Computed values

KAgS2 [C2/c] / r²SCAN+rVV10 / m_e* 0.64 m₀